Computed values

Be2HfCo (space group #225) by r²SCAN+rVV10 -> density of states within about 0.2 eV of the Fermi level 0.420 states/eV per atom, mean Fermi velocity 4.601 10⁵ m/s